First-principles data

## ZrHf2SSe5 [Cm, no. 8], isolated sheet, 1 monolayer
LDA results
remark: doubtful
CBM depth below vacuum: 5.25 eV

## tin(II) fluoride(001) surface [P41212, no. 92], t_film = 8.5 Å
GGA-PBE results
CBM depth below vacuum: 2.01 eV

## Pt3S2Se4 [C2/m, no. 12], isolated sheet, 1 monolayer
PBE+D3(BJ) results
ionization energy: 5.80 eV

## PbGe11 [P3m1, no. 156]
r²SCAN results
unit-cell edge length a: 4.065 Å
lattice parameter c: 20.30 Å